{"compound": "gas-phase dissociative electron attachment e⁻ + RhCp(CO)(thf) → RhCp(CO)⁻ + THF", "system": "thf: tetrahydrofuran", "method": "PBE0-D3(BJ)//ωB97X-D3(BJ)", "remark": "not checked against measurements", "thermochemical threshold energy at 0 K [eV]": -0.55}
{"compound": "the gas-phase reaction Hf(NEt2)(OMe)3 → Hf(OMe)3 + NEt2", "method": "a collision-limit estimate on r2SCAN-D4//PBE0-D3(BJ)", "remark": "not checked against measurements", "log10 of an upper bound on the high-pressure rate constant in s⁻¹ (200 °C)": -17.9, "log10 of an upper bound on the high-pressure rate constant in s⁻¹ (300 °C)": -11.3, "log10 of an upper bound on the high-pressure rate constant in s⁻¹ (400 °C)": -6.6}
{"compound": "monoclinic HfO2", "space_group": "P21/c", "system": "vacancy of Hf next to a vacancy of O, on the O site with 3 Hf neighbours at a mean 2.08 Å, net spin 1 μB at charge +1 and 0 μB at charge 0", "method": "HSE06", "remark": "the carrier changes its orbital on the way; such barriers missed their lab check, and real ones can be far lower", "Marcus capture barrier (electron capture at charge +1) [eV]": 1.15}
{"compound": "Zn4SeS3", "space_group": "P-43m", "system": "interstitial Ni, an ordered alloy, with the pure elements as reservoirs", "method": "HSE06", "remark": "a lower state may be missing; a hybrid suits this metal reservoir poorly; not checked against measurements", "formation energy with Fermi level in mid gap [eV]": 1.23, "most stable charge with Fermi level in mid gap [e]": 1, "formation energy with Fermi level at valence band top (charge +2) [eV]": -0.71, "formation energy with Fermi level at valence band top (charge +1) [eV]": -0.29, "formation energy with Fermi level at valence band top (charge 0) [eV]": 1.86}
{"compound": "N₂H₄ adsorbed on Mo(321) with a precoverage of 1.2 C₆H₆ nm⁻²", "system": "1.67 nm² cell", "method": "RPBE//rev-vdW-DF2", "remark": "the same calculation in rev-vdW-DF2 missed its lab check on clean surfaces", "adsorption energy (negative if bound) [eV]": -0.96}
{"compound": "cubic scandia", "space_group": "Ia-3, #206", "system": "Sc-site vacancy adjacent to N at the O position, charge 0, C1 symmetry, local vibrational mode: the only one, mainly a stretch of O-N", "method": "r2SCAN", "remark": "its lab check passed, but had no case like this", "harmonic wavenumber [cm-1]": 1436, "harmonic wavenumber (¹⁵N in place of ¹⁴N at the defect's N) [cm-1]": 1410, "harmonic wavenumber (¹⁸O in place of ¹⁶O at an O 1.26 Å from the defect's N) [cm-1]": 1400}
{"compound": "H/Ge(111) at a coverage of one H on every top-layer Ge atom", "system": "etch step (*Ge)2Ge(OH)2 + HF(g) → (*Ge)GeF(OH)2 + *GeH (HF breaking the Ge-Ge back bond; once the site has reacted with 1 H2O), 1.25 nm² cell", "method": "HSE06-D3(BJ)//r2SCAN+rVV10", "remark": "its k-points omit Γ, so the gap may be too wide", "calculated gap of the thin slab with its surface states (before the step) [eV]": 1.88, "highest occupied level of the slab (before the step, relative to vacuum) [eV]": -5.02, "lowest unoccupied level of the slab (before the step, relative to vacuum) [eV]": -3.14, "calculated gap of the thin slab with its surface states (at the transition state) [eV]": 1.81, "calculated gap of the thin slab with its surface states (with the products adsorbed) [eV]": 1.89}
{"compound": "solid Fe(C10H14O2)(CO)3 (C10H14O2 has SMILES CC(=O)OC1=CC(C)(C)CC=C1)", "system": "molecular crystal, space group P-1, 2 formula units per primitive cell", "method": "rev-vdW-DF2", "remark": "this method missed its lab check on differences between like compounds", "change in zero-point energy on sublimation [kJ/mol]": -3.6}